Relaxed structures from a DFT study of one impact of a neutral 25 eV Ar atom on Si(111), with one H on each top Si atom, after 5.2 exchanges per nm² of H for Br; incident along the normal, aimed at a point 0.1 Å from the highest Si atom, on a line that passes 0.11 Å from H 1.5 Å above the top and 0.10 Å from Si at the top

They can include metastable forms, forms that only their symmetry keeps from distorting, and reference structures, such as a clean host or a free molecule. Many lattices were held, and may come from another functional. Learned potentials proposed many of the starting structures, and made any amorphous part.

A slab after an impact (6 Br, 12 H and 72 Si atoms), relaxed in r2SCAN with the first 27 atoms held:
90
Lattice="-5.7655 9.9861 0 -5.7655 -9.9861 0 0 0 27.9" pbc="T T F"
H -5.766 -5.548 2
H -7.687 -2.219 2
H -3.844 -2.219 2
H -9.609 1.11 2
H -5.766 1.11 2
H -1.922 1.11 2
H -7.687 4.438 2
H -3.844 4.438 2
H -5.766 7.767 2
Si -5.766 -5.548 3.496
Si -7.687 -2.219 3.496
Si -3.844 -2.219 3.496
Si -9.609 1.11 3.496
Si -5.766 1.11 3.496
Si -1.922 1.11 3.496
Si -7.687 4.438 3.496
Si -3.844 4.438 3.496
Si -5.766 7.767 3.496
Si -3.844 -6.657 4.28
Si -5.766 -3.329 4.28
Si -1.922 -3.329 4.28
Si -7.687 0 4.28
Si -3.844 0 4.28
Si 0 0 4.28
Si -5.766 3.329 4.28
Si -1.922 3.329 4.28
Si -3.844 6.657 4.28
Si -5.769 -3.337 6.634
Si -7.691 -0.006 6.631
Si -3.85 -0.008 6.635
Si -9.612 3.32 6.629
Si -5.771 3.32 6.63
Si -1.928 3.323 6.632
Si -7.688 6.647 6.631
Si -3.847 6.648 6.631
Si -5.767 9.976 6.633
Si -5.769 -7.778 7.412
Si -3.846 -4.453 7.413
Si -7.692 -4.447 7.427
Si -9.61 -1.125 7.423
Si -5.774 -1.12 7.427
Si -1.927 -1.122 7.411
Si -7.691 2.207 7.424
Si -3.851 2.21 7.423
Si -5.767 5.533 7.426
Si -5.77 -7.783 9.762
Si -7.694 -4.451 9.786
Si -3.844 -4.456 9.764
Si -9.611 -1.132 9.779
Si -5.769 -1.124 9.786
Si -1.926 -1.126 9.761
Si -7.687 2.205 9.782
Si -3.855 2.202 9.783
Si -5.769 5.528 9.784
Si -5.768 -5.566 10.545
Si -3.845 -2.239 10.548
Si -9.615 1.089 10.546
Si -1.93 1.089 10.541
Si -7.689 -2.238 10.587
Si -5.77 1.088 10.591
Si -7.695 4.419 10.568
Si -3.846 4.416 10.586
Si -5.775 7.747 10.555
Si -5.76 -5.575 12.897
Si -3.838 -2.246 12.9
Si -9.632 1.093 12.896
Si -1.913 1.082 12.892
Si -7.715 4.421 12.917
Si -5.792 7.75 12.905
Si -7.696 -2.244 12.956
Si -5.775 1.085 12.962
Si -3.855 4.41 12.958
Si -5.752 -3.366 13.67
Si -7.721 -0.015 13.687
Si -3.828 -0.034 13.67
Si -9.618 3.293 13.695
Si -5.799 3.312 13.7
Si -1.909 3.292 13.673
Si -7.698 6.631 13.699
Si -3.876 6.642 13.683
Si -5.769 9.96 13.689
H -1.938 -3.347 15.188
H -9.637 3.275 15.185
H -5.771 9.964 15.179
Br -7.556 -6.776 15.906
Br -5.633 -3.453 15.904
Br -3.714 -0.123 15.903
Br -7.841 0.047 15.922
Br -5.906 3.37 15.933
Br -3.981 6.702 15.917
